Computed values

Q: What does rev-vdW-DF2 give for Ti(CH3CH(CH3)O)2(NH3) adsorbed on N/Ti-terminated TiN(100)?
A: The minimum adsorbate–surface Ti–N distance is 1.92 Å, the shortest bond from adsorbate Ti to surface Ti is 2.84 Å, the minimum adsorbate–surface O–Ti distance is 2.17 Å, the intra-adsorbate C–C bond length is 1.52 Å, the Ti–O bond length in the adsorbate is 1.95 Å and the C–O bond length in the adsorbate is 1.42 Å.